Simulation summary

Mo2Rh3Co3 [P-6m2, #187] by r2SCAN → a-axis lattice constant 5.315 Å, c-axis lattice parameter 4.245 Å
TaW3Al12 [Immm, #71] by r2SCAN → average bond length from W to its 12 closest atoms 2.771 Å
TaNb5Mo6 [Immm, #71], (001) surface, slab thickness = 6.8 Å by HSE06 → vacuum work function 4.70 eV
Fe2Co [I4/mmm, #139], (110) surface, slab thickness = 5.9 Å by r2SCAN → theoretical bandgap energy 0.00 eV
Na2CuN [P4/mmm, #123] by PBEsol (remark: doubtful: the cell and its end members may not have kept one structure) → mixing enthalpy with respect to Pm-3m Cu3N and Pm-3m Na3N -213.6 meV per atom
TiW2 [I4/mmm, #139] by PBEsol+U → DOS near EF (about ±0.4 eV) 0.998 states/eV per atom
RbNiInCl6 [P312] by PBEsol → shear modulus (VRH average) 8.91 GPa, VRH Young's modulus 23.26 GPa, elastic stiffness coefficient c11 43.74 GPa, elastic stiffness coefficient c12 18.49 GPa, elastic stiffness coefficient c13 12.29 GPa, elastic stiffness coefficient c33 20.96 GPa
Cd2Zn4S5Se [Cm], neutral Cd interstitial, 36-atom cell, from the pure elements by MS0 (remark: doubtful: it includes the strain energy of another functional's geometry) → formation energy E_f 3.47 eV